DFT results

Formula  Symmetry  System  Theory  Remark  Result
Ta₄N₃  I4/mmm  Fe replacing Ta (FeTa), vacancy-ordered rock-salt structure, lowest-energy inequivalent site  r²SCAN  not checked against measurements; the ideal crystal is unstable in this method  solution energy (against bulk Fe and bulk Ta) 1.33 eV
an extra Ge atom in amorphous SiO2 with one OH group to six Si  -  charge 0, mean over cells' lowest sites  r²SCAN  not checked against measurements; the glass is a bond-switching model  solution energy (against bulk Ge) 1.09 eV; solution energy (against a free Ge atom) -2.79 eV
OsAl  Pm-3m  Mo on Os's site, rich limits set by the pure elements or spontaneous vacancies, ignoring other compounds  r²SCAN  not checked against measurements  solution energy (Os-rich, Mo from bulk Mo) 0.89 eV; solution energy (Al-rich, Mo from bulk Mo) 0.01 eV
niobium trialuminide  I4/mmm  Ir replacing Al (IrAl), most stable of the symmetry-inequivalent sites, chemical-potential limits from the pure elements or the onset of spontaneous vacancies, other compounds neglected  PBEsol on r2SCAN geometries  not checked against measurements  solution energy (Nb-rich, Ir from bulk Ir) -0.40 eV; solution energy (Al-rich, Ir from bulk Ir) 0.16 eV
NiSi  Pnma  interstitial I, most stable site, I taken from I2 gas  r2SCAN+rVV10 on rescaled r2SCAN geometries  not checked against measurements; the lowest interstitial has a host atom off its site, which may take a high barrier to reach; the small cell strains the interstitial, raising its energy  solution energy (without zero-point energy) 6.71 eV; solution energy (with zero-point energy from r2SCAN) 6.73 eV
CuAl2  I4/mcm  Re on Al's site, rich limits set by the pure elements or spontaneous vacancies, ignoring other compounds  optB86b-vdW on r2SCAN geometries  not checked against measurements  solution energy (Cu-rich, Re from bulk Re) 0.96 eV; solution energy (Al-rich, Re from bulk Re) 1.20 eV
Ti₂AlC  P6₃/mmc  Re interstitial (Reᵢ)  r²SCAN  not checked against measurements  solution energy (against bulk Re) 1.65 eV
TaN  P-6m2  S trapped at a vacancy of N, S next to 6 Ta and 8 N, including the vacancy's formation, S taken from H2S with release of H2, removed N referred to the pure element  r2SCAN+rVV10 on rescaled r2SCAN geometries  not checked against measurements  solution energy (without zero-point energy) 3.11 eV; solution energy (with zero-point energy from r2SCAN) 3.06 eV